molybdenite (molybdenum disulphide) (P6₃/mmc, #194), (F_{S} + C_{S}) complex, 2H polytype, at the measured lattice, charge -1, Cs symmetry, atom: the defect's C, with 3 Mo as neighbours; r²SCAN; single-atom (Einstein) wavenumber (stiffest axis, with all other atoms held) 700 cm-1; single-atom (Einstein) wavenumber (middle axis, with all other atoms held) 628 cm-1; single-atom (Einstein) wavenumber (softest axis, with all other atoms held) 587 cm-1
pre-reaction complex of the gas-phase protolysis Ir(CH₃O)F₅ + CH₃OH → Ir(CH₃O)₂F₄ + HF, quartet state; ωB97X-D3(BJ); entropy at 298 K and 1 bar relative to the separated reactants -153.6 J/(mol K); total Hirshfeld charge on the first reactant's atoms -0.39 e; net spin population on the first reactant's atoms 2.00
bare anatase TiO2(101), surface Ti atom (bonded to 5 O, and to Br of the adsorbate; 0.8 Å below the adsorbate-free surface's top heavy atom) beside intact adsorbed HBr, coverage 0.86 per nm²; PBEsol ΔSCF on r2SCAN+rVV10 geometries (remark: its lab check passed, but had no case like this; its calibration, in a metal, may not carry over; at best metastable, as a reacted form is lower; less sure for a transition metal in a compound); core-level Ti 2p3/2 binding energy (from the vacuum level of the adsorbate-free surface, calibrated to one measured line) 462.91 eV
pristine Mo(110), band of the rock of CH3 bonded to Al (mixed with the rock of CH3 bonded to Al and Mo; the higher in wavenumber of 2 such; one mode per cell) at the reacting site after the step AlMe3 → AlMe2* + Me*, cell area 1.1 nm²; rev-vdW-DF2 (remark: such values missed their lab check in r2SCAN+rVV10; the product may have lower forms); harmonic wavenumber 672 cm-1
bare GaN(101̄0) surface, ordered monolayer of the amine C12H27N (R-NH2 → RNH2*, R = dodecyl), 2-molecule cell, 2.43 molecules/nm²; BEEF-vdW on rev-vdW-DF2 geometries (remark: not checked against measurements; protons moved, so the layer isn't quite the equation's product); reaction energy per molecule (from the uncoated surface and the gas, negative if favourable) -2.28 eV
fluorine-terminated diamond(111), one F atom per top C, etch step (*C)3CF + F(g) → (*C)2CF2 + *C• (F• breaking the C-C back bond), 0.88 nm² surface cell; HSE06-D3(BJ)//r2SCAN+rVV10 (remark: this method missed its lab check on barriers; its electronic state is in doubt; semilocal DFT tends to lower or remove radicals' barriers); reverse barrier 1.28 eV
alpha-quartz silica (P3₂21, #154), (V_{Si} + V_{O}) complex, energetically preferred configuration in each charge state; HSEsol (remark: the supercell may bias an open shell's anisotropy; depends on the cell's size; not checked against measurements); slope of the formation energy with tensile biaxial strain in the (001) plane (charge -1, Fermi level at the valence band top) -44 meV/%; slope of the formation energy with tensile strain under uniaxial stress along [100] (charge -1, Fermi level at the valence band top, minimum over orientations) -71 meV/%; slope of the formation energy with tensile strain under uniaxial stress along [100] (charge -1, Fermi level at the valence band top, maximum over orientations) 65 meV/%
non-crystalline Ga₂O₃, O atom (bonded to 3 Ga at 1.85 to 2.09 Å), pristine structure from quench run 6; HSE06 on r2SCAN geometries (remark: such values missed their lab check; a learned potential made the glass); quadrupole coupling C_Q of ¹⁷O 6.13 MHz
monoclinic hafnia, (Liᵢ + S_{O}) complex, charge +1, on the O site with 3 Hf at 2.04 to 2.14 Å, atom: Li with 4 O at 1.82 to 2.14 Å, 3 Hf at 2.49 to 2.83 Å and 1 S at 2.68 Å, part of the defect; HSE06 ΔSCF on r2SCAN geometries (remark: such values missed their lab check, which had only other elements); core-level Li 1s binding-energy shift (relative to Li on Hf's site at charge -3) 1.24 eV
cobalt aluminide (Pm3̄m, #221), (110)[001] shear with a fixed superimposed hydrostatic pressure of 4 GPa, other stresses relaxed to their hydrostatic values, stress and strain in excess of the hydrostatic preload; r²SCAN (remark: not checked against measurements; run without spin, though a magnetic state lies lower at the highest stress); ideal shear strength (first peak of the true stress) 27.9 GPa; engineering shear strain at the peak stress 28 %
amorphous gallium-zinc oxide (2:1 Ga:Zn), O vacancy holding one H (charge 0; as H on metal; the missing O was bonded to 2 Ga and 1 Zn; nearest metals Ga at 1.8 Å, Ga at 1.8 Å, Zn at 2.2 Å, Ga at 3.0 Å and Zn at 3.1 Å); HSE06 on r2SCAN geometries (remark: not checked against measurements; a learned potential made the glass; this form is never the stable one in HSE06); standard deviation of the whole ESR pattern from In, Ga and H hyperfine splittings 168.0 mT; standard deviation of the whole ESR pattern from In, Ga and H hyperfine splittings (without the nucleus that adds most) 2.6 mT; participation ratio of the spin (as a share of a cell of about 170 atoms) 0.019
amorphous multicomponent oxide with In, Ga and Zn cations in a mole ratio of 2:1:3, Ga atom (bonded to 5 O at 1.81 to 2.24 Å), pristine structure from quench run 5; HSE06 on r2SCAN geometries (remark: such values missed their lab check; a learned potential made the glass); quadrupole coupling C_Q of ⁷¹Ga -29.8 MHz
orthorhombic MgZnO₂ (Pmc2₁) doped with Ga at 3.12% of the Mg sites, i.e. 6.6×10²⁰ Ga per cm³, ordered alloy, neutral dopants in a periodic supercell, undoped r2SCAN lattice parameters, without SOC; r²SCAN (remark: the same calculation in HSE06 missed its lab check); computed change in the band gap (undoped host with as many electrons in jellium) -0.014 eV; rise of the absorption edge (undoped host with as many electrons in jellium) 0.747 eV; optical effective mass (undoped host with as many electrons in jellium) 0.438 m_e; unscreened plasma energy (undoped host with as many electrons in jellium) 1.44 eV
W(110) with subsurface interstitial S, areal sulfur concentration 1.8 nm⁻², lowest-energy configuration with the atom 2.15–4.3 Å below the surface; rev-vdW-DF2 (remark: this method missed its lab check on pure metals; metastable, as a structure with a displaced host atom lies over 1 eV lower); absorption energy (S taken from gaseous H2S minus H2, negative if exothermic) 6.08 eV; energy relative to S on the surface 9.23 eV
gaseous TiF4(NMe3), name: tetrafluoro(trimethylamine)titanium; G0W0@ωB97X-D3(BJ)//ωB97X-D3(BJ) (remark: not checked against measurements); binding energy of occupied level 13 (counted from the highest, with levels of like energy grouped) 20.9 eV; binding energy of occupied level 14 (counted from the highest, with levels of like energy grouped) 23.9 eV; binding energy of occupied level 15 (counted from the highest, with levels of like energy grouped) 29.8 eV; binding energy of occupied level 16 (counted from the highest, with levels of like energy grouped) 35.4 eV; binding energy of occupied level 17 (counted from the highest, with levels of like energy grouped) 35.9 eV
4H-SiC(0001̄) with every top-layer C atom bearing a single F, etch step (*Si)3CF + F(g) → (*Si)2CF2 + *Si• (F• breaking the C-Si back bond, from the C side), 0.98 nm² surface cell; r2SCAN+rVV10 (remark: a ligand bridges two atoms, which the equation doesn't show; on the hexagonally stacked one of this polytype's two terraces); zero-point correction to the reaction energy (from the separated reactants to the product) 0.05 eV
Ga₃AlP₄ (P4̄3m, #215), point defect Ptᵢ, ordered phase of the alloy; DD-RSH-CAM (remark: a lower state may be missing; this method missed its lab check on levels); emission width at 300 K (electron capture at charge +1) 0.31 eV
amorphous indium-zinc oxide (2:1 In:Zn), 17 O atoms (those within 4 Å of the defect) at an O vacancy with one H 3.1 Å away (charge -1; as H on metal; the missing O was bonded to 3 In; the metals nearest to the vacant site are In at 1.5 Å, In at 2.1 Å, In at 2.4 Å, Zn at 2.4 Å and In at 3.6 Å); r²SCAN (remark: not checked against measurements; a learned potential made the glass; it may ionize in a larger cell; metals trap two of the electrons, and in HSE06 such forms are almost never as stable as charge +1; includes a lasting rearrangement of the glass; without the cell's charged background, about 0.2 eV higher per unit of positive charge); mean initial-state O 1s binding-energy shift (relative to the same atoms without the defect) 0.04 eV
w-Al₀.₆₇Sc₀.₃₃N(0001) capacitor (Mo(110) electrodes, shorted, V = 0), 8 cation planes thick, ordered alloy with zigzag chains of the rarer cation, bcc Mo strained to fit the film, abrupt single-domain model, with Al in place of the metal of the electrode's first plane at its top interface; LDA on r2SCAN+rVV10 geometries (remark: not checked against measurements; an electrode reconstructed); difference between the polarities in the two interfaces' mean electron barrier (polarized up minus down) 0.09 eV; energy difference between the polarities (polarized up minus down) -0.04 J/m²
a single Mg adatom on TiN(111), with a full layer of NH in the places of the next N; rev-vdW-DF2 (remark: the same calculation in r2SCAN+rVV10 missed its lab check on barriers; an idealized termination); hopping diffusion barrier in the easiest direction 0.589 eV
gaseous WCl6, name: tungsten hexachloride; binary-encounter-Bethe (BEB) theory on G0W0 levels//ωB97X-D3(BJ) (remark: not checked against measurements); total electron-impact ionization cross section at 12 eV 0.302 Å²; total electron-impact ionization cross section at 15 eV 3.48 Å²; total electron-impact ionization cross section at 20 eV 9.94 Å²; total electron-impact ionization cross section at 30 eV 18.2 Å²; total electron-impact ionization cross section at 50 eV 24.4 Å²; total electron-impact ionization cross section at 70 eV 25.3 Å²
amorphous gallium-zinc oxide (1:5 Ga:Zn), O atom (bonded to 3 Zn; to 4 Zn without the defect; 1.65 Å from the defect) at interstitial H (charge +1; as a hydroxyl; nearest metals Zn at 2.4 Å, Zn at 2.5 Å, Zn at 2.5 Å, Zn at 2.6 Å and Zn at 2.6 Å); LAK on r2SCAN geometries (remark: such values missed their lab check; a learned potential made the glass); quadrupole coupling C_Q of ¹⁷O 3.41 MHz
the reactant complex of the gas-phase oxidative addition Ru(Me-amd)2(CO) + CH3OH → RuH(Me-amd)2(CH3O)(CO), singlet; Me-amd: N,N'-dimethylacetamidinate; ωB97X-D3(BJ); O-H distance (bond that the reaction breaks) 0.97 Å; O-H Mayer bond order (bond that the reaction breaks) 0.93; Ru-O distance (bond that the reaction forms) 2.23 Å; Ru-O Mayer bond order (bond that the reaction forms) 0.28; Ru-H distance (bond that the reaction forms) 2.48 Å; Ru-H Mayer bond order (bond that the reaction forms) 0.04
amorphous multicomponent oxide with In, Ga and Zn cations in a mole ratio of 4:1:1, In atom (bonded to 5 O and 1 H; to 5 O without the defect; 2.29 Å from the defect) at an O vacancy holding one H (charge -1; as H on metal; the missing O was bonded to 3 In; nearest metals In at 2.0 Å, In at 2.1 Å, In at 2.3 Å, In at 3.1 Å and In at 3.3 Å); r²SCAN (remark: such values missed their lab check, which had only other elements; a learned potential made the glass; metals trap two of the electrons, and in HSE06 such forms are almost never as stable as charge +1; includes a lasting rearrangement of the glass); quadrupole coupling C_Q of ¹¹⁵In 223 MHz; field-gradient asymmetry η 0.54
reactant complex of the gas-phase ligand exchange Ir(Me-amd)(CO)2 + AlH3 → IrH(CO)2 + AlH2(Me-amd), singlet; Me-amd: N,N'-dimethylacetamidinate; ωB97X-D3(BJ); Al-N distance (bond that the reaction forms) 2.03 Å; Al-N Mayer bond order (bond that the reaction forms) 0.49
the aqueous cleavage of the Ge-Ge bond of GeH(OH)2-GeH3 (a cluster model of germanium) by NH2O⁻, 3 further explicit waters, etchant at 1 mol/L, associative path; PBE0-D3(BJ)/SMD//B3LYP-D4 (remark: this method missed its lab check); Gibbs energy of the reactant complex relative to the separated reactants (25 °C) -1.5 kJ/mol; Gibbs energy of the first intermediate relative to the separated reactants (adduct, 25 °C) 10.7 kJ/mol; Gibbs energy of the second transition state relative to the separated reactants (Ge-Ge breaks, 25 °C) 71.5 kJ/mol; Gibbs energy of the second intermediate relative to the separated reactants (with the bond broken and a new group on the center, 25 °C) 50.6 kJ/mol; Gibbs energy of the third transition state relative to the separated reactants (H transfer, 25 °C) 67.0 kJ/mol; Gibbs energy of the product complex relative to the separated reactants (25 °C) 11.2 kJ/mol
Mn substituting for Al at the Σ9 (221)[1-10] symmetric tilt grain boundary in CsCl-type RuAl, 3.75 solute atoms per nm²; PBEsol + Landauer transport (remark: the same calculation in r2SCAN missed its lab check on pure metals' clean boundaries; the solute hardly binds there; the solute's site lies off the boundary plane; what a magnetic solute adds depends strongly on the functional; may not be converged); specific resistance of one spin channel alone (spin up) 2.50 fΩ m²; specific resistance of one spin channel alone (spin down) 2.04 fΩ m²
amorphous multicomponent oxide with In, Ga and Zn cations in a mole ratio of 1:4:1, Ga atom (bonded to 5 O at 1.88 to 2.09 Å), pristine structure from quench run 7; r²SCAN (remark: such values missed their lab check; a learned potential made the glass); quadrupole coupling C_Q of ⁷¹Ga -23.5 MHz; field-gradient asymmetry η 0.59
cubic boron nitride, point defect B_{N}, spin state with total moment 1 μB for defect charge +1 and 2 μB for defect charge 0; HSE (remark: the spin is unsure); transition level above valence band (+1/0) 1.34 eV; transition level below conduction band (+1/0) 4.45 eV
a free-standing (101) film of 3 cation layers cut from tetragonal (P42/nmc) Hf0.5Zr0.5O2, indexed on a 3.6 × 3.6 × 5.2 Å cell, Hf and Zr in alternate planes, with 4 × (O replaced by 2 F) on each face per 45 Å² cell; one-shot HSE06 on r2SCAN+rVV10 orbitals and geometries (remark: not checked against measurements; it may have no barrier to the lower form; only metastable; the k-mesh can miss a band edge); electron affinity (from the bulk band edge, face with the higher vacuum level) 5.14 eV; electron affinity (from the bulk band edge, face with the lower vacuum level) 5.08 eV
V_O defect in amorphous In-Al oxide, In/Al = 2/1, 3 sites averaged, 2 In and 1 Al around the O site; HSE (remark: a learned potential made the glass; not checked against measurements); lowest single-hop barrier (charge +2, the vacancy moves) 0.70 eV
diamond-cubic germanium, point defect Cr_{Ge}, uncharged, 2 unpaired e⁻; PBEsol (partly with r2SCAN force constants) + T-matrix (remark: not checked against measurements; leaves out scattering by the defect's spin or reorientation; from a small supercell, whose images affect the defect strongly; the host's gap nearly or wholly closes in this functional; sensitive to a small gap between the defect's levels); lowest resonant phonon-scattering frequency (sharp or broad, from the scattering phase shifts) 1.9 THz